Simulation summary

[r2SCAN molecular dynamics] GaN(0001) with an Cl to top-Ga ratio of 3:4, recoil ejection of N from the surface, N atom 2.76 Å below the topmost atom, with 4 N-Ga bonds to the surface, recoil along the outward surface normal, 1.05 nm² cell, 0 K (remark: not checked against measurements): estimated outward translational energy of the desorbed N atom after a recoil of 12.44 eV = 0.76 eV